DFT results

TiTa2HfO8 (Pm, #6), at 8 gigapascals | LDA | density of states N(E) averaged over approximately E_F ± 0.4 eV: 0.464 states/eV per atom | DOS spin polarization near E_F: 15.40 % | max. atomic spin moment m_s: 0.262 μ_B
Pb2SbNbO6 (Pmm2, #25) | PBE (remark: doubtful: it includes the strain energy of another functional's geometry) | ΔE_f: -1.6 eV/atom
face-centered cubic metallic rhodium, at 5 gigapascals | MS2 | density of states N(E) averaged over approximately E_F ± 0.2 eV: 1.156 states/eV per atom | mean Fermi speed: 6.544 10⁵ m/s
PbSe, sheet, on the lattice of SnSe | r2SCAN (remark: doubtful: it relaxed to a cell whose proportions differ from the given one's by over 8%; without LO-TO splitting) | highest phonon wavenumber at q = 0 (without LO–TO splitting): 178 1/cm
ordered Ge1.5Si1.5N4 (Imm2, #44) | LDA (remark: without LO-TO splitting) | highest phonon wavenumber at q = 0 (without LO–TO splitting): 924 1/cm
MoNbS2Se2 (P-6m2, #187) | GFN1-xTB (tight binding) | average volume per atom: 18 Å3/atom
Zn5CaO6 (P-4m2, #115) | SevenNet-l3i5 (machine-learned potential) | ΔE_f: -1.6 eV/atom
Mg2Sb (Fm-3m, #225) | revPBE+D3(BJ) | average volume per atom: 25 Å3/atom